At the r2SCAN level, MgLaPt₂Al₂ [P-3m1] shows a volume of 19.8 Å³/atom. According to PBEsol, Ag2Zn2AlGaS6 [P1] has a shear modulus (Hill average) of 25.94 GPa, a Young's modulus (Hill average) of 69.71 GPa, a Poisson's ratio (Hill average) of 0.344, a longitudinal speed of sound in a polycrystal of 5.013 km/s and a transverse speed of sound in a polycrystal of 2.447 km/s. At the r2SCAN+SOC level, YNbN₂ [R-3m] shows a formation energy of -1.57 eV/atom. According to SevenNet-0+D3(BJ) (machine-learned potential), SrCaPd2O6 [Amm2] (remark: doubtful: it relaxed to a cell whose proportions differ from the given one's by over 8%) has a formation energy of -1.53 eV/atom. According to PBEsol, SrMoO4 [P21/m] has a highest zone-centre vibration of the computed cell of 909.4 cm⁻¹. At the PBEsol level, ScTi₂PdN [I4/mcm] shows a resistivity at 300 K of 54.1 μΩ cm. At the r2SCAN level, WC-type MoP (+1.5% biaxial strain in the (11-20) plane) shows a lattice constant a of 3.264 Å, a lattice constant c of 3.227 Å, a density of 7.172 g/cm³, a mean distance to the nearest neighbour of 2.467 Å, a shortest distance from P to its first shell of neighbours of 2.467 Å and a longest distance from P to its first shell of neighbours of 2.481 Å. In experiments on unstrained MoP (WC type, hexagonal, P-6m2), a = 3.23, c = 3.207 Å. In experiments on unstrained MoP (hexagonal, P-6m2), the density is 7.34 g/cm³ (298 K). According to HSE06, Ba₄GeP [P4/mmm] (+1.8% shear strain between [110] and [001]) has a lowest optical phonon at the zone centre (negative if imaginary) of 31.82 cm⁻¹. According to LDA, PbSi5C6 [Pmm2] has a volume of 11.2 Å³/atom. According to r2SCAN, Li₃NbSe₂Te₂ [Cmm2] has a calculated band gap of 1.96 eV. At the r2SCAN level, Cd₂Zn₄S₃Se₃ [P3m1] (-0.5% biaxial strain in the (10-10) plane) shows a volume of 22.9 Å³/atom. At the r2SCAN level, Mn₄Pd₄Ge [I4/mmm] (remark: not the ground state; without LO-TO splitting) shows a highest zone-center phonon of 253 cm-1. At the SevenNet-0 (machine-learned potential) level, NaRhF₆ [R-3] (-2.4% biaxial strain in the (0001) plane, other dimensions held) (remark: doubtful: it relaxed to a cell whose proportions differ from the given one's by over 8%) shows a lowest optical phonon at the zone centre (negative if imaginary) of 51.12 cm⁻¹. At the PBEsol+D3(BJ) level, InGa₃Sb₄ [Pm] shows a calculated band gap of 0.00 eV. In the lab, Ga0.75In0.25Sb (alloy, F-43m) shows a band gap of 0.5 eV (polycrystal, 300 K, electrical and optical). According to PET-OMAD-S (machine-learned potential), orthorhombic WP (+1.5% biaxial strain in the (001) plane) has a lowest optical phonon at the zone centre (negative if imaginary) of 129.4 cm⁻¹. At the PET-OMAD-S (machine-learned potential) level, Ge₄STe₃ [R-3m] (remark: without LO-TO splitting) shows a highest zone-center phonon of 202 cm-1.